DFT results

DFT (PBEsol) run on fluorite-type NiSi2 finished: bulk modulus B = 157 GPa
BLYP run on Ta2NbSi6 (#21) finished: DOS near EF (about ±0.2 eV) = 0.334 states/eV per atom
PBE+D3(BJ) run on CdHgSe2 (P4/mmm), started as Amm2 (remark: doubtful: it includes the strain energy of another functional's geometry) finished: ΔHf = -0.29 eV/atom
DFT (PBE) run on Cs2HgTe2 (Pbam) (remark: doubtful) finished: hole effective mass (harmonic mean over directions) = 1.835 m_0